DFT results

hexagonal GaTe [P63/mmc], niobium-for-gallium substitution, 1/16 substitution by r2SCAN+D3(BJ) (remark: doubtful: a missing or small moment may come from starting with too little spin, or none) -> average bond length at the dopant site (4 nearest neighbors) 2.647 angstrom
SiO2 [P212121], Pt substituting for Si (site 1 of 2), 12.5% Pt by r2SCAN -> average bond length at the dopant site (4 nearest neighbors) 1.893 angstrom, per-atom volume change ΔV/V0 1.041 %
In3Ga2N5 [R3m], sulfur-for-nitrogen substitution (site 3 of 5), 20% S doping by r2SCAN -> average bond length at the dopant site (4 nearest neighbors) 2.582 angstrom, per-atom volume change ΔV/V0 24.28 %
Ag2F5 [P-1], zinc-for-silver substitution (site 3 of 4), 1/8 substitution by PBEsol -> average bond length at the dopant site (4 nearest neighbors) 1.970 angstrom, per-atom volume change ΔV/V0 -6.543 %
Cu3PSe4 [Pmn21], platinum-for-copper substitution (site 2 of 2), 1/12 substitution by r2SCAN (remark: doubtful: the result may have an error that comes from the set-up or the analysis) -> average bond length at the dopant site (4 nearest neighbors) 2.519 angstrom
InGaZnO4 [R3m], iron-for-zinc substitution, 1/4 substitution by r2SCAN (remark: doubtful: the run may have ended in a false, metastable or unconverged electronic or spin state) -> average bond length at the dopant site (4 nearest neighbors) 1.974 angstrom
Fe3O4 [Fd-3m], zirconium-for-iron substitution (4-fold site), 16.7% Zr doping by PBEsol -> average bond length at the dopant site (4 nearest neighbors) 1.978 angstrom
tetragonal CuCr2O4 [I41/amd], nickel-for-copper substitution, 1/4 substitution by r2SCAN -> average bond length at the dopant site (4 nearest neighbors) 1.954 angstrom, per-atom volume change ΔV/V0 -0.195 %